Calculated properties

[DFT (r2SCAN)] CoPd3S (space group R-3c), (11-20) surface: surface energy = 1.0 J/m2
[DFT-PBEsol] Tl2SnS2 (space group P-3m1), (10-12) surface: surface energy = 0.2 J/m2
[r²SCAN+rVV10] NaSrMgBiSe (space group P4/nmm, #129), (101) surface plane: surface energy = 0.6 J/m2
[DFT (r2SCAN)] TiRh₄Al₃ (space group P4/mmm, #123), (113) surface plane: surface energy = 2.1 J/m2
[DFT (r2SCAN)] Ti₁₅MnC₁₅H (space group R-3m, #166), (02-21) surface plane: surface energy = 1.8 J/m2
[DFT (r2SCAN)] Ga₂O₃ (gallia) (space group Im-3m, #229), (211) surface plane: surface energy = 0.8 J/m2
[DFT (r2SCAN)] AgCrS₂ (silver chromium disulfide) (space group P6₃mc, #186), (10-10) surface plane, differently terminated (remark: may be polar): surface energy = 0.9 J/m2
[DFT (r2SCAN)] ZrSnSe₃ (space group Pnma, #62), (102) surface plane: surface energy = 0.1 J/m2